Calculated properties

Task: estimate the r2SCAN ΔSCF result for O on P's site next to P on In's site in zinc-blende InP (space group F-43m) (charge +1, atom: P with 3 P at 2.25 Å, part of the defect) (remark: such values missed their lab check, which had only other elements; one k-point can split like atoms by about 0.3 eV).
Answer: binding-energy shift of the P 2p photoemission peak from its position in the defect-free material 2.08 eV, initial-state P 2p binding-energy shift with respect to the pristine crystal 1.80 eV and final-state term of the P 2p CLS (referenced to the defect-free bulk) 0.28 eV